DFT results

When a (001) slab of intermetallic PrPd2Al [Pnma, No. 62] is calculated with RPBE (remark: on (001), next to Pr), the RPBE energy barrier for dissociative chemisorption of H2(g) is 0.16 eV and the RPBE transition-state energy for H2 dissociation is 0.16 eV.